- ferroelectric orthorhombic hafnium oxide, point defect Oᵢ, charge -1, spin 1/2, about C1 symmetry, nucleus: Hf with 7 O at 2.05 to 2.21 Å, 2.07 Å from the atom with the most spin: PBEsol on HSE06 geometries (remark: this charge is never the stable one; the electron may be partly the host's own; the isotropic part lacks core polarization) ¹⁷⁷Hf isotropic hyperfine parameter a_iso -7.72 MHz, dipolar ¹⁷⁷Hf hyperfine coupling constant T (A∥ = a_iso + 2T) -0.34 MHz